First-principles data

B3LYP-D4/C-PCM predicts that the intermediate in the aqueous cleavage of the Si-O bond of Si(C2H5)(CH3)2-OSiH3 (a cluster model of a silylated oxide or low-k film) by OH⁻ (3 further explicit waters, etchant at 1 mol/L, associative path; at this point: adduct) has a d(Si–O) for the bond to the leaving group of 1.858 Å. B3LYP-D4/C-PCM gives the first transition state in the aqueous cleavage of the Si-O bond of Si(C6H5)(OH)2-OSiH3 (a cluster model of a low-k film or a silane's monolayer) by HF2⁻ (3 further explicit waters, etchant at 1 mol/L, associative path; at this point: Si-F forms) a d(Si–O) for the bond to the leaving group of 1.691 Å, an imaginary frequency magnitude of 138 cm⁻¹, a d(Si–F) of the forming bond of 2.191 Å and a ∠(forming bond, bond to LG) of 175 degrees. B3LYP-D4/C-PCM predicts that the second transition state in the aqueous cleavage of the Si-O bond of Si(OSiH3)3-OSiH3 (a cluster model of SiO2) by HF with H3PO4 (3 further explicit waters, etchant at 1 mol/L, its parts already together, associative path; at this point: H transfer) has a d(Si–O) for the bond to the leaving group of 1.835 Å and an imaginary frequency magnitude of 572 cm⁻¹. B3LYP-D4/C-PCM predicts that intermediate 2 for water attack cleaving the Si–O bond of SiF3–OSiH3, a cluster model of SiO2, in aqueous solution (4 further explicit waters, in pure water, associative path; at this point: adduct) has a d(Si–O) for the bond to the leaving group of 1.670 Å. B3LYP-D4/C-PCM gives the intermediate in the aqueous cleavage of the Si-O bond of Si(CH=CH2)(CH3)2-OSiH3 (a cluster model of a silylated oxide or low-k film) by OH⁻ (3 further explicit waters, etchant at 1 mol/L, associative path; at this point: adduct) a d(Si–O) for the bond to the leaving group of 1.960 Å. ωB97X-D3(BJ) predicts that the transition state of the gas-phase ligand exchange Cu(P(CH3)3)(acac) + SiH3N(CH3)2 → Cu(N(CH3)2)(P(CH3)3) + SiH3OC(CH3)(CHC(CH3)(O)) (singlet path; acac: acetylacetonate) has a bond-forming Si···O distance of 1.99 Å and a Mayer bond index for the forming Si-O bond of 0.49. B3LYP-D4/C-PCM predicts that the intermediate in the aqueous cleavage of the Si-O bond of Si(OH)3-OAl(OH)2(H2O) (a cluster model of a silicate of Al) by H3PO4 (3 further explicit waters, etchant at 1 mol/L, associative path; at this point: adduct) has a d(Si–O) for the bond to the leaving group of 1.743 Å. B3LYP-D4/C-PCM predicts that the second intermediate in the aqueous cleavage of the Si-O bond of Si(OH)2-O in the ring Si(OH)2O(SiH2O)3 (a cluster model of SiO2) by H3PO4 with H3O⁺ (3 further explicit waters, etchant at 1 mol/L, its parts already together, associative path; at this point: adduct) has a d(Si–O) for the bond to the leaving group of 1.714 Å.